Computed values

Calculations on trigonal GaFeNiZnO₅ (space group P3m1) with r2SCAN+U yield a spin-spiral stabilization energy relative to the most stable collinear configuration of 9.3 meV per magnetic atom, a twist rate of the spin spiral of 764 ° per nm, a real-space periodicity of the spiral magnetic order of 5 Å and a spin-spiral turn angle between the closest neighbors that turn, measured from collinear alignment of 60 °.
Calculations on hexagonal VYO₃ (space group P6₃mc) with r2SCAN+U yield a spin-spiral stabilization energy relative to the most stable collinear configuration of 0.0 meV per magnetic atom, a twist rate of the spin spiral of 0 ° per nm and a spin-spiral turn angle between the closest neighbors that turn, measured from collinear alignment of 0.00 °.
Calculations on orthorhombic IrFeMn (space group Imm2) with r2SCAN yield a spin-spiral stabilization energy relative to the most stable collinear configuration of 0.0 meV per magnetic atom, a twist rate of the spin spiral of 0 ° per nm, a spin-spiral turn angle between the closest neighbors that turn, measured from collinear alignment of 0.00 ° and a relative reduction in the energy cost of a spin twist due to competing magnetic couplings of 5 %.
Calculations on monoclinic iron vanadate (space group Pc) with r2SCAN+U yield a spin-spiral stabilization energy relative to the most stable collinear configuration of 0.0 meV per magnetic atom, a twist rate of the spin spiral of 0 ° per nm, a spin-spiral turn angle between the closest neighbors that turn, measured from collinear alignment of 0.00 ° and a relative reduction in the energy cost of a spin twist due to competing magnetic couplings of 75 %.
Calculations on trigonal RhGaFeCuO₅ (space group P3m1) with r2SCAN+U+rVV10 yield a spin-spiral stabilization energy relative to the most stable collinear configuration of 0.2 meV per magnetic atom.
Calculations on tetragonal Al₂CoMn (space group P4/mmm) with r2SCAN yield a spin-spiral stabilization energy relative to the most stable collinear configuration of 0.0 meV per magnetic atom, a twist rate of the spin spiral of 0 ° per nm, a spin-spiral turn angle between the closest neighbors that turn, measured from collinear alignment of 0.00 ° and a relative reduction in the energy cost of a spin twist due to competing magnetic couplings of 15 %.
With r2SCAN+U, we obtain for monoclinic Cu₂YO₄ (space group C2/c) a spin-spiral stabilization energy relative to the most stable collinear configuration of 0.0 meV per magnetic atom, a relative reduction in the energy cost of a spin twist due to competing magnetic couplings of 30 %, a spin-spiral turn angle between the closest neighbors that turn, measured from collinear alignment of 0.00 ° and a twist rate of the spin spiral of 0 ° per nm.
Calculations on orthorhombic CrMnBO₄ (space group Pnma) with r2SCAN+U yield a spin-spiral stabilization energy relative to the most stable collinear configuration of 0.0 meV per magnetic atom, a twist rate of the spin spiral of 0 ° per nm and a spin-spiral turn angle between the closest neighbors that turn, measured from collinear alignment of 0.00 °.
Calculations on monoclinic FeMg₂O₃ (space group P2₁/m) with r2SCAN+U yield a spin-spiral stabilization energy relative to the most stable collinear configuration of 0.0 meV per magnetic atom, a twist rate of the spin spiral of 0 ° per nm, a spin-spiral turn angle between the closest neighbors that turn, measured from collinear alignment of 0.00 ° and a relative reduction in the energy cost of a spin twist due to competing magnetic couplings of 5 %.
Calculations on vanadium dioxide(M) with r2SCAN+U yield a spin-spiral stabilization energy relative to the most stable collinear configuration of 0.0 meV per magnetic atom, a relative reduction in the energy cost of a spin twist due to competing magnetic couplings of 10 %, a spin-spiral turn angle between the closest neighbors that turn, measured from collinear alignment of 0.00 ° and a twist rate of the spin spiral of 0 ° per nm.
With r2SCAN+U, we obtain for trigonal Sc₆FeCu₅O₁₃ (space group P3m1) a spin-spiral stabilization energy relative to the most stable collinear configuration of 1.9 meV per magnetic atom, a real-space periodicity of the spiral magnetic order of 5 Å, a spin-spiral turn angle between the closest neighbors that turn, measured from collinear alignment of 60 ° and a twist rate of the spin spiral of 738 ° per nm.
Calculations on monoclinic CrAlCuO₄ (space group C2/c) with r2SCAN+U yield a spin-spiral stabilization energy relative to the most stable collinear configuration of 0.0 meV per magnetic atom, a twist rate of the spin spiral of 0 ° per nm, a spin-spiral turn angle between the closest neighbors that turn, measured from collinear alignment of 0.00 ° and a relative reduction in the energy cost of a spin twist due to competing magnetic couplings of 60 %.